compound & space group & system & method & remark & result \\
\hline
CsGeSe3 & P-1 & on the lattice of CsSnSe3 & PBEsol & doubtful & ε(0) 13.4 \\
RaP$_{2}$O$_{6}$ & P$\bar{3}$1m & - & HSE06 & - & computed lowest direct band-gap energy E$_{dir}$ 6.361 eV \\
Hf$_{4}$Al$_{2}$Si$_{3}$Ge & Cm & - & vdW-DF-cx & - & near-Fermi-level density of states (DOS, window half-width ≈ 0.4 eV) 0.404 states/eV per atom \\
Ba2Cu2Cd2S5 & C2/m & - & PBEsol & doubtful & ε(0) 16.5 \\
Li3MoO3F3 & R3 & at 3 GPa & DD-r²SCANH & - & computed lowest direct band-gap energy E$_{dir}$ 7.653 eV \\
In$_{2}$Al$_{2}$AsSb$_{3}$ & P3m1 & - & PBEsol+SOC & without LO-TO splitting & highest Γ-point phonon frequency 341 cm-1 \\
HfWTi$_{2}$C$_{4}$ & Pmmm & - & HSE06 & - & near-Fermi-level density of states (DOS, window half-width ≈ 0.2 eV) 0.250 states/eV per atom \\
KSrMg$_{4}$ & F$\bar{4}$3m & - & PBEsol & - & E$_{f}$ 0.03 eV per atom \\
CrAuSe$_{4}$ & P2/m & - & r²SCAN+rVV10 & - & atomic volume 22.0 Å³ per atom \\
V$_{4}$NiPd & Cmmm & (001) biaxial strain, ε = -1.5% & r2SCAN & - & lowest zone-center optical phonon frequency (negative if imaginary) 114.2 cm-1 \\
InGa$_{5}$PBi$_{5}$ & Pmm2 & - & HSE06 & - & near-Fermi-level density of states (DOS, window half-width ≈ 0.4 eV) 0.063 states/eV per atom \\
Ba$_{2}$AgP & R3m & - & LDA & - & incompressibility 31 GPa \\